DFT results

formula & system & theory & remark & [E(P↑) − E(P↓)]/A [J m-2] \\
\hline
ferroelectric Pca2_1 ZrO$_{2}$(001) film sandwiched between Ti-terminated TiN(111) electrodes under short-circuit conditions & 8 cation planes thick, rock-salt TiN strained to fit the film, abrupt single-domain model, polarization counted from cubic fluorite, with 1/2 H added for each outermost cation at its top interface & PBEsol on r2SCAN+rVV10 geometries & not checked against measurements & -0.14 \\